Computed values

ZrSSe (No. 31), 2D sheet, 5 layers; LDA; harmonic average of the effective mass of holes over crystal directions 0.181 m_e
Ba2PoMnO6 (No. 225); vdW-DF-C09 (remark: not the ground state); harmonic average of the effective mass of holes over crystal directions 0.301 m_e; highest spin magnetic moment among all atomic sites 2.671 μB
Ba2SnTeS6 (No. 31); PBEsol+SOC; harmonic average of the effective mass of holes over crystal directions 0.857 m_e
Zr2Pt3Se10 (No. 12), 2D sheet, 1 layer; r²SCAN+D3(BJ); harmonic average of the effective mass of holes over crystal directions 0.832 m_e